We ran r²SCAN+rVV10 on one Na atom on suspended single-layer 1H-WS2 with a vacancy cluster of one W plus its six nearest-neighbour S atoms (remark: not checked against measurements; may not be converged; the empty opening is metastable; assumes that the spin changes freely; leaving the opening costs more) and found that its permeation barrier across the sheet, referenced to the landing site is 0.25 eV and its through-plane migration barrier across the sheet from the deepest site is 0.38 eV.
When the Si_Rh defect 1.8 Å below the Rh(100) surface is calculated with BEEF-vdW on rescaled rev-vdW-DF2 geometries (remark: the same calculation in rev-vdW-DF2 missed its lab check on pure metals), the energy to replace one rhodium atom with silicon using the elemental solids as reservoirs is -1.44 eV and the solute segregation energy (zero at the corresponding site 3.7 Å deep, negative where this site is more stable) is -0.34 eV.
When the gas-phase dissociative electron attachment e⁻ + LaMeCl2 → LaCl2⁻ + CH3 is calculated with CCSD(T)//ωB97X-D3(BJ) (remark: not checked against measurements), the thermochemical threshold at 0 K is 1.30 eV.
We ran ωB97M-V//PBE0-D3(BJ) on the gas-phase reaction SnMe3(NMe2) → SnMe2(NMe2) + Me and found that its bond dissociation energy at 298 K (as an enthalpy) is 278.5 kJ/mol, its free energy change ΔG for the reaction at 298 K, 1 bar is 232 kJ/mol, its free energy change ΔG for the reaction at 500 K, 1 bar is 199 kJ/mol and its free energy change ΔG for the reaction at 700 K, 1 bar is 167 kJ/mol.